| formula | symmetry | theory | average distance d_avg from Pb to the 3 nearest atoms [Å] |
|---|---|---|---|
| Pb₂CdO₂Cl₂ | C2/m | r2SCAN+rVV10 | 2.323 |